Computed values

r2SCAN on HSE06 geometries gives a defect pair of a carbon-on-silicon antisite defect and a vanadium-for-silicon substitution in 4H-silicon carbide (P6_3mc) (4H polytype, charge 0, spin 1/2, on the quasi-cubic site of Si and the quasi-cubic site of Si, about C1 symmetry, nucleus: Si with 4 C at 1.87 to 1.89 Å, 3.06 Å from the atom with the most spin) a net spin within the atom's Voronoi cell of 0.011 electrons.
r2SCAN predicts that an iridium-for-titanium substitution in tetragonal strontium titanate (total magnetic moment 2 μB for q = +1 and 1 μB for q = 0) (remark: the carrier changes its orbital on the way; depends on the cell's size; may include a distortion of the host itself; such barriers missed their lab check, and real ones can be far lower) has an activation barrier for capture of an electron at charge +1, Marcus model of 0.07 eV and an activation barrier for capture of a hole at charge 0, Marcus model of 0.05 eV.
rev-vdW-DF2 gives the band of the bend of NH bonded to two Si (the highest in wavenumber of 3 such; one mode per cell) at the reacting site after the step N-H* + HfBr4 → N-HfBr3* + HBr on β-Si3N4(0001) with NH2 and NH coverages of 6.0 and 6.0 nm⁻² (slab model with a cell area of 1.5 nm²) (remark: not checked against measurements; the product may have lower forms) a surface-normal component of the infrared intensity per cell of 0.0 km/mol.
HSE06 gives chlorine substituting for oxygen in amorphous InGaZnO4 with a low density of 4.75 g/cm³ (on a fourfold-coordinated O site with Zn (1.95, 2.00, 2.05 Å) and In (2.06 Å) neighbors in the pristine host) (remark: a learned potential made the glass; not checked against measurements; one site in one model; includes a lasting rearrangement of the glass) an energy of reaction of ½Cl2 with the oxygen vacancy of charge 0 to give a filled site of charge +1 (Fermi level at the bottom of the conduction band, negative if energetically favourable) of -2.03 eV and an energy of reaction of ½Cl2 with the oxygen vacancy of charge +2 to give a filled site of charge +1 (Fermi level at the bottom of the conduction band, negative if energetically favourable) of -2.36 eV.